{"compound": "ZnK2Se2", "space_group": "Ibam", "method": "DD-r²SCANH with spin-orbit coupling", "E_g^dir − E_g (DD-r2SCANH) [eV]": 0.00}
{"compound": "Zn3Se2S", "space_group": "Cmc2_1", "method": "DD-r²SCANH with spin-orbit coupling", "E_g^dir − E_g (DD-r2SCANH) [eV]": 0.00}
{"compound": "MgCaP8", "space_group": "P-1", "method": "DD-r²SCANH", "E_g^dir − E_g (DD-r2SCANH) [eV]": 0.28}
{"compound": "HgNa2Te", "space_group": "Fm-3m", "method": "DD-r²SCANH with spin-orbit coupling", "E_g^dir − E_g (DD-r2SCANH) [eV]": 0.00}
{"compound": "ordered In0.5Al0.5PO4", "space_group": "C2/m", "method": "DD-r²SCANH with spin-orbit coupling", "E_g^dir − E_g (DD-r2SCANH) [eV]": 0.26}
{"compound": "ZnRa2TeO6", "space_group": "P-3m1", "method": "DD-r²SCANH with spin-orbit coupling", "E_g^dir − E_g (DD-r2SCANH) [eV]": 0.00}
{"compound": "MoSc2O6", "space_group": "P321", "method": "DD-r²SCANH with spin-orbit coupling", "E_g^dir − E_g (DD-r2SCANH) [eV]": 0.12}
{"compound": "GeSeS", "space_group": "P2_1/c", "method": "DD-r²SCANH with spin-orbit coupling", "E_g^dir − E_g (DD-r2SCANH) [eV]": 0.16}
{"compound": "Cs2Ca2SbAs", "space_group": "Pmma", "method": "DD-r²SCANH with spin-orbit coupling", "E_g^dir − E_g (DD-r2SCANH) [eV]": 0.08}
{"compound": "ZrPtSn", "space_group": "F-43m", "method": "DD-r²SCANH with spin-orbit coupling", "E_g^dir − E_g (DD-r2SCANH) [eV]": 0.97}
{"compound": "SnIn2MgN4", "space_group": "I-4", "method": "DD-r²SCANH with spin-orbit coupling", "E_g^dir − E_g (DD-r2SCANH) [eV]": 0.00}
{"compound": "Ta2BaO6", "space_group": "Cmcm", "method": "DD-r²SCANH with spin-orbit coupling", "E_g^dir − E_g (DD-r2SCANH) [eV]": 0.08}